Simulation summary

According to scalar-relativistic ωB97M-V, an isolated Ge⁰–As⁰ atom pair (lowest electronic state found, classical scattering, repulsive part of the potential, vs. center-of-mass energy) (remark: not checked against measurements) has a momentum-transfer cross section (at 100 eV) of 3.80 Å², a momentum-transfer cross section (at 300 eV) of 2.39 Å², a momentum-transfer cross section (at 1000 eV) of 1.35 Å² and a momentum-transfer cross section (at 3000 eV) of 0.694 Å².
According to RPBE//rev-vdW-DF2, CHCHC adsorbed on Si-terminated TiSi(210) (axes b < c < a) (remark: the same calculation in rev-vdW-DF2 missed its lab check) has a formation energy (against CH4(g) and H2(g)) of 4.47 eV.
According to scalar-relativistic r2SCAN, an isolated pair of neutral Ag and I atoms (lowest electronic state found, relative to the separate atoms) (remark: not checked against measurements) has an interaction energy (0.8 Å apart) of 698.6 eV, an interaction energy (0.9 Å apart) of 445.7 eV, an interaction energy (1 Å apart) of 282.6 eV, an interaction energy (1.1 Å apart) of 178.5 eV, an interaction energy (1.2 Å apart) of 113.1 eV and an interaction energy (1.3 Å apart) of 71.94 eV.
At the r2SCAN meta-GGA level, B on Ga's site in wurtzite GaN (space group P63mc) (net spin 1 μB at charge +1 and 0 μB at charge 0) (remark: one charge would lose its carrier to a band) shows a mass-weighted displacement ΔQ between the charge states (+1/0) of 3.72 amu^½ Å and a largest displacement of an atom between the charge states (+1/0) of 0.53 Å.
At the DFT (PBEsol) level, Al_{Ge} in zinc-blende Ge₀.₅Si₀.₅ (ordered approximant, net defect charge -1 e) shows an on-site force constant of Al (in any direction) of 11.0 eV/Å².
At the r2SCAN+rVV10//rev-vdW-DF2 level, iodine transfer from adsorbed Ta(NH₃)I₅ to the N-terminated ε-TaN(101̄1) surface to form adsorbed Ta(NH₃)I₄ (remark: the same calculation in rev-vdW-DF2 missed its lab check) shows an activation barrier from the adsorbed reactant of 0.02 eV.
At the harmonic transition-state theory on r2SCAN+rVV10//rev-vdW-DF2 level, RuF5* + BH2* → RuF4* + BH2F* on Ru(0001) (remark: the same calculation in rev-vdW-DF2 missed its lab check on barriers; further bonds break past the saddle) shows a log10 of the forward rate constant in s⁻¹ (200 °C, per site at unit coverages) of 7.6, a log10 of the forward rate constant in s⁻¹ (300 °C, per site at unit coverages) of 8.4 and a log10 of the forward rate constant in s⁻¹ (400 °C, per site at unit coverages) of 9.1.
According to harmonic transition-state theory on rev-vdW-DF2, the elementary step CH₃CH(CH₂)CH₃* + * → CH₃C(CH₂)CH₃* + H* on RuAl(100) with Al termination (remark: this method missed its lab check on barriers) has a log10 of the forward rate constant in s⁻¹ (200 °C) of 4.1, a log10 of the forward rate constant in s⁻¹ (300 °C) of 5.7, a log10 of the forward rate constant in s⁻¹ (400 °C) of 6.8 and a log10 of the backward rate constant in s⁻¹ (300 °C, per site at unit coverages) of 9.0.
At the ωB97X-D3(BJ) level, gaseous [(ZnBr2)2]⁺ (doublet, cation of: zinc dibromide dimer) shows a highest Hirshfeld spin population on one Br atom of 0.57.
At the B2GP-PLYP-D3(BJ)//ωB97X-D3(BJ) level, gaseous AsFBr (name: bromofluoroarsenic) (remark: not checked against measurements; a ground state's spin is unsure) shows an adiabatic electron affinity of 1.50 eV and an anion vertical detachment energy of 1.63 eV.
At the PBEsol on r2SCAN geometries level, Mo interstitial in a-Nb₂O₅ (Fermi level in the centre of the gap) (remark: not checked against measurements; a learned potential made the glass) shows a most stable charge state of 6 e.
According to r2SCAN meta-GGA, the Ru(0001)/IrAl(110) contact with hcp Ru below and CsCl-type IrAl above (listed bottom to top, 10:5 surface-cell match, strain ≤ 2.4%, close-packed rows parallel) (remark: an idealized interface) has an interlayer spacing (between the lower Ru and the upper IrAl) of 2.28 Å, a shortest Ru-Al distance (between the lower Ru and the upper IrAl) of 2.57 Å and a shortest Ru-Ir distance (between the lower Ru and the upper IrAl) of 2.66 Å.
According to HSE06 on r2SCAN geometries, Na interstitial in a-AlN (charge state +1, averaged over cells) (remark: not checked against measurements; a learned potential made the glass; a lower path may be missing) has a barrier to migrate 10 Å from its lowest site of 3.13 eV.
According to HSE06 hybrid DFT, an adatom of Ni on free-standing monolayer PdSe2 (pentagonal) (remark: depends on the cell's size; a hybrid suits the metal reservoir poorly; not checked against measurements) has a formation energy when neutral (from fcc Ni) of 0.70 eV.
At the HSE06 hybrid DFT level, a vacancy of S beside a vacancy of S across the layer in free-standing monolayer SnS (puckered) (remark: an unsure charge correction; such values missed their lab check) shows a transition level above valence band (+2/+1) of 0.61 eV, a transition level below conduction band (+2/+1) of 1.62 eV, a transition level relative to the vacuum level (+2/+1) of -4.60 eV, a transition level above valence band (-1/-2) of 1.78 eV, a transition level below conduction band (-1/-2) of 0.45 eV and a transition level relative to the vacuum level (-1/-2) of -3.43 eV.
According to r2SCAN+rVV10, the reaction SiH2* → SiH* + H* (decomposition of an adsorbed fragment; the group's H moves to a surface Ge atom that is bonded to its site) bridging neighbouring atoms of two dimers in one row (Ge and Ge) on otherwise clean Ge (001)-2×1 surface with −1.5% in-plane lattice strain (2.48 nm² supercell) (remark: this method missed its lab check on barriers) has an activation barrier of 1.15 eV and a reverse barrier of 0.72 eV.
At the DFT (PBEsol) level, interstitial Ta in diamond cubic Si (space group Fd-3m) (in the lowest form on its migration path) (remark: the same calculation in r2SCAN missed its lab check) shows a lowest principal value of the elastic dipole (positive if it expands the crystal) (charge 0) of 2.5 eV, a middle principal value of the elastic dipole (positive if it expands the crystal) (charge 0) of 2.5 eV and a highest principal value of the elastic dipole (positive if it expands the crystal) (charge 0) of 3.1 eV.
At the PBE0-D3(BJ)//ωB97X-D3(BJ) level, the NH₃⁺ + HfF₃ + 2e⁻ fragmentation channel of gas-phase HfF₃(NH₃) under electron impact (remark: not checked against measurements) shows a thermochemical threshold energy at 0 K of 10.90 eV.
According to r2SCAN with semicore states, a Ga atom (bonded to 4 O at 1.84 to 1.87 Å) in amorphous 2:3:1 indium-gallium-zinc oxide (non-defective cell, melt-quench realization 2) (remark: such values missed their lab check; a learned potential made the glass; the sign means little, as η is near 1) has a quadrupole coupling C_Q of ⁷¹Ga of 11.8 MHz.
At the HSE06 hybrid DFT level, a vacancy of Ga next to a vacancy of O in InGaZnO4 (space group P2/m) (with its cations ordered, in its lowest form at each charge) (remark: not checked against measurements) shows a lowest principal value of the elastic dipole (positive if it expands the crystal) (charge -1, Fermi level at the valence band top) of -0.6 eV, a middle principal value of the elastic dipole (positive if it expands the crystal) (charge -1, Fermi level at the valence band top) of 7.9 eV and a highest principal value of the elastic dipole (positive if it expands the crystal) (charge -1, Fermi level at the valence band top) of 9.9 eV.
At the transition-state theory on r2SCAN+rVV10 level, the reaction O-H* + Mo(PhEt)2 → O-Mo(PhEt)(PhEt·H)* (Mo(PhEt)2 = bis(ethylbenzene)molybdenum) at a full inhibitor layer of butylphosphonic acid (bound by BuPO3H2 + OH* → PC4H10O3* + H2O; 5.4 per nm²), less one molecule per cell, on a-Al₂O₃ with a surface OH coverage of 7.2 per nm² (supercell area 1.11 nm², p_gas = 10 Pa) (remark: not checked against measurements; crowded by its periodic images; from a constrained structure, not a true saddle; one patch of a glass that a learned potential made; the final products' energy is unknown; the reference layer relaxed to a lower form; the slab has a lower form; with estimated vibrations) shows a log10 of the net rate per site in s⁻¹, ignoring competing reactions (150 °C) of -92.5, a log10 of the net rate per site in s⁻¹, ignoring competing reactions (250 °C) of -75.3 and a log10 of the net rate per site in s⁻¹, ignoring competing reactions (350 °C) of -63.6.
At the ωB97X-D3(BJ) level, the reactant complex of the gas-phase reaction Al(CH3)3 + Si(OOH)(OSiH3)3 → Al(OOSi(OSiH3)3)(CH3)2 + CH4 (singlet; second reactant: a molecular model of a hydroperoxide; surface modeled: silica) shows a H-C distance (bond that the reaction forms) of 2.09 Å and a H-C Mayer bond order (bond that the reaction forms) of 0.07.
According to harmonic transition-state theory on rev-vdW-DF2, the surface reaction (CH₃)₂NNH₂_ads → N(CH₃)₂_ads + NH₂_ads on Rh(111) with a N precoverage of 6.0 × 10¹⁴ atoms/cm² (supercell area of 1.01 nm²) (remark: this method missed its lab check on clean surfaces' barriers; the layer has a lower arrangement that the search missed; the layer rearranges into a higher form than its reference, and a lower one may exist; any barrier to entering the layer is left out) has a log10 of the reaction probability per collision from the gas (300 °C, if the layer doesn't block it) of 0.0.
According to r2SCAN+rVV10, pseudomorphic nickel on a bare TiN (100) surface (film thickness of 2 monolayers) has a work function of 4.45 eV, a shortest distance from the first layer to substrate N of 1.89 Å, a Bader charge per atom of the first layer of -0.07 e, a magnitude of the top layer's Hirshfeld spin moment per atom of 0.98 μB and a top layer's d-band centre relative to the Fermi level of -1.76 eV.